Formula & Symmetry & Case & Theory & Remark & B_0 [GPa] \\
\hline
TaCo6Al5 & Cmmm & - & PET-OMat-S (machine-learned potential) & - & 177 \\
AlSF & P-1 & - & r2SCAN+D3(BJ) & - & 32 \\
AgAu6Ta & C2/m & - & SevenNet-l3i5 (machine-learned potential) & - & 151 \\
AlPtCoTi & Pmma & - & SevenNet-0 (machine-learned potential) & - & 170 \\
MnRh2Ge4 & P4/mmm & - & DFT (PBEsol) & - & 171 \\
CuHg2GaS4 & I-42m & - & DFT (r2SCAN) & - & 69 \\
Zn2Ir2TiScMg2 & P-4m2 & fixed Mg2TiVIr2Zn2 cell & DFT (r2SCAN) & - & 175 \\
Pd2NiCo & P-6m2 & - & DFT (r2SCAN) & - & 187 \\
Sc3VCo4 & P4/mmm & - & SevenNet-0 (machine-learned potential) & - & 165 \\
Cu7Pt5 & Cm & - & EAM (force field) & - & 166 \\
AuSnSb & P3m1 & - & PET-OMAD-S (machine-learned potential) & - & 57 \\
Ir2Mo3 & P4/mmm & - & PET-OMAD-S (machine-learned potential) & - & 287 \\
C10H4I2N4S4 & P2_1/c & - & rVV10 & - & 13 \\
AlGaIn4As6 & Cm & - & PET-MAD-S 1.6+D3(BJ) (machine-learned potential) & - & 61 \\
Ga5NiMg & P4/mmm & - & DFT (r2SCAN) & - & 79 \\
Ni7Mg & Fm-3m & - & DFT (r2SCAN) & doubtful & 180 \\
Ag5Sc2 & I4/mmm & - & MACE-MPA-0 (machine-learned potential) & - & 68 \\
GaScY2O6 & R-3 & - & SevenNet-l3i5+D3(BJ) (machine-learned potential) & - & 136 \\
CoMoV3Ti3 & Fmm2 & - & MACE-MPA-0 (machine-learned potential) & - & 129 \\
Al3CuSc2 & P3m1 & - & DFT (r2SCAN) & - & 84 \\
BiAg8Ca2Sb & P-4m2 & - & DFT (PBEsol) & - & 82 \\
La2MnPd3P4 & P-4m2 & - & DFT (r2SCAN) & not the ground state & 114 \\
Al3P2As & P3m1 & - & PET-MAD-S 1.6 (machine-learned potential) & - & 75 \\
LiO2Cl & P4_2/ncm & - & rev-vdW-DF2 & - & 22 \\
TlLa2RbSe4 & P-6m2 & - & PET-OMAD-S (machine-learned potential) & - & 33 \\
Ba2ULi2S5 & C2/m & - & PET-OMat-S+D3(BJ) (machine-learned potential) & - & 45 \\
kesterite CZGeS & I-4 & - & PET-MAD-S 1.6 (machine-learned potential) & - & 76 \\
Ga10N8AsP & C222 & - & PET-MAD-S 1.6 (machine-learned potential) & - & 152 \\
Ga2Ir3Ta & P4/mmm & at 5 gigapascals & DFT (r2SCAN) & - & 291 \\
Sn3Pt12Cr & P4/mmm & - & SevenNet-l3i5 (machine-learned potential) & - & 205 \\
Al4AgPtSc2 & Amm2 & - & SevenNet-0 (machine-learned potential) & - & 95 \\
ScIrBa2O6 & Fm-3m & - & DFT (PBEsol) & - & 162 \\